First-principles data

## monoclinic Sn2O3 (space group No. 14)
G0W0 with the Wannier-Mott model (from r2SCAN) results
remark: with the binding by the Wannier-Mott model
calculated optical gap by G0W0 and the Bethe-Salpeter equation: 3.09 eV
energy of the lowest direct exciton by G0W0 and the Bethe-Salpeter equation: 3.11 eV

## monoclinic Al2CaO4 (space group No. 11)
G0W0 with the Bethe-Salpeter equation (from r2SCAN) results
calculated optical gap by G0W0 and the Bethe-Salpeter equation: 7.49 eV
energy of the lowest direct exciton by G0W0 and the Bethe-Salpeter equation: 7.50 eV
calculated binding energy of the exciton that the optical gap counts: 0.72 eV

## monoclinic LiKSi2O5 (space group No. 4)
G0W0 with the Bethe-Salpeter equation (from r2SCAN) results
calculated optical gap by G0W0 and the Bethe-Salpeter equation: 7.15 eV
energy of the lowest direct exciton by G0W0 and the Bethe-Salpeter equation: 7.25 eV
calculated binding energy of the exciton that the optical gap counts: 1.18 eV

## Ba3SrSn2O6 (space group P-3m1)
G0W0 with the Bethe-Salpeter equation (from r2SCAN) results
remark: estimated for the indirect exciton, with the direct one at 3.36 eV
calculated optical gap by G0W0 and the Bethe-Salpeter equation: 2.97 eV